Computed values

Compound; Case; Method; Remark; Result
amorphous mixed oxide of indium, gallium and zinc in the atomic proportions 1:2:1; "Ga atom (bonded to 4 O; 2.78 Å from the defect) at interstitial H (charge +1; as a hydroxyl; nearest metals Ga at 2.4 Å, Zn at 2.7 Å, In at 2.7 Å, Ga at 2.8 Å and In at 3.0 Å)"; LAK on r2SCAN geometries; "such values missed their lab check; a learned potential made the glass"; ⁷¹Ga NMR quadrupolar coupling parameter C_Q 14.3 MHz
non-crystalline Ga₂O₃; "Ga atom (bonded to 4 O; 2.95 Å from the defect) at an O vacancy holding one H (charge -1; as H on metal; the missing O was bonded to 3 Ga; nearest metals Ga at 1.7 Å, Ga at 1.8 Å, Ga at 2.5 Å, Ga at 3.0 Å and Ga at 3.7 Å)"; DFT-r2SCAN; "such values missed their lab check; a learned potential made the glass; metals trap two of the electrons, and in HSE06 such forms are almost never as stable as charge +1"; "⁷¹Ga NMR quadrupolar coupling parameter C_Q 33.0 MHz; electric field gradient asymmetry parameter 0.87"
amorphous mixed oxide of indium, gallium and zinc in the atomic proportions 1:4:1; "Ga atom (bonded to 5 O; 3.81 Å from the defect) at interstitial H (charge +1; as a hydroxyl; nearest metals Ga at 2.3 Å, Zn at 2.5 Å, Ga at 2.5 Å, Ga at 2.5 Å and Zn at 2.8 Å)"; HSE06 on r2SCAN geometries; "such values missed their lab check; a learned potential made the glass"; ⁷¹Ga NMR quadrupolar coupling parameter C_Q 9.5 MHz
amorphous InGaZnO4; "Ga atom (bonded to 4 O; 2.90 Å from the defect) at interstitial H (charge -1; as H on metal; nearest metals Ga at 1.7 Å, Zn at 1.8 Å, Ga at 2.9 Å, Zn at 2.9 Å and Ga at 3.2 Å)"; DFT-r2SCAN; "such values missed their lab check; a learned potential made the glass; usually not the lowest form at this charge; the sign means little, as η is near 1"; "⁷¹Ga NMR quadrupolar coupling parameter C_Q 14.4 MHz; electric field gradient asymmetry parameter 0.99"
a-GaZnO (Ga:Zn = 5:1); "Ga atom (bonded to 6 O; 3.84 Å from the defect) at an O vacancy (charge 0; the missing O was bonded to 3 Ga; nearest metals Ga at 1.6 Å, Ga at 1.6 Å, Ga at 2.3 Å, Ga at 3.3 Å and Ga at 3.7 Å)"; DFT-r2SCAN; "such values missed their lab check; a learned potential made the glass"; "⁷¹Ga NMR quadrupolar coupling parameter C_Q 10.3 MHz; electric field gradient asymmetry parameter 0.12"
amorphous In-Ga-Zn oxide (In:Ga:Zn = 4:1:1); "Ga atom (bonded to 4 O; 3.09 Å from the defect) at interstitial H (charge -1; as H on metal; nearest metals Zn at 1.7 Å, Ga at 1.7 Å, Zn at 2.3 Å, Zn at 2.7 Å and Ga at 3.1 Å)"; DFT-r2SCAN; "such values missed their lab check; a learned potential made the glass; usually not the lowest form at this charge"; "⁷¹Ga NMR quadrupolar coupling parameter C_Q 14.2 MHz; electric field gradient asymmetry parameter 0.46"
amorphous mixed oxide of indium, gallium and zinc in the atomic proportions 2:1:1; "Ga atom (bonded to 4 O; 3.83 Å from the defect) at interstitial H (charge +1; as a hydroxyl; nearest metals In at 2.4 Å, In at 2.5 Å, Ga at 2.6 Å, In at 2.8 Å and In at 3.0 Å)"; HSE06 on r2SCAN geometries; "such values missed their lab check; a learned potential made the glass"; ⁷¹Ga NMR quadrupolar coupling parameter C_Q 18.6 MHz
amorphous mixed oxide of indium, gallium and zinc in the atomic proportions 2:2:1; Ga atom (bonded to 4 O at 1.83 to 1.88 Å) (the higher in coupling of 2 such), undefected host, quenched structure no. 1; DFT-r2SCAN; "such values missed their lab check; a learned potential made the glass"; "⁷¹Ga NMR quadrupolar coupling parameter C_Q -11.8 MHz; electric field gradient asymmetry parameter 0.77"
amorphous mixed oxide of indium, gallium and zinc in the atomic proportions 2:1:2; "Ga atom (bonded to 4 O; 3.61 Å from the defect) at an O vacancy (charge +2; the missing O was bonded to 1 In and 3 Zn; nearest metals Zn at 1.8 Å, Zn at 2.7 Å, In at 3.1 Å, Zn at 3.5 Å and Ga at 3.6 Å)"; LAK on r2SCAN geometries; "such values missed their lab check; a learned potential made the glass; includes a lasting rearrangement of the glass"; ⁷¹Ga NMR quadrupolar coupling parameter C_Q -11.5 MHz
amorphous mixed oxide of indium, gallium and zinc in the atomic proportions 2:3:1; "Ga atom (bonded to 4 O; to 5 O without the defect; 1.99 Å from the defect) at an O vacancy (charge 0; the missing O was bonded to 1 In and 3 Ga; nearest metals In at 1.8 Å, Ga at 2.0 Å, Ga at 2.3 Å, Ga at 2.3 Å and Zn at 3.5 Å)"; LAK on r2SCAN geometries; "such values missed their lab check; a learned potential made the glass"; ⁷¹Ga NMR quadrupolar coupling parameter C_Q -25.4 MHz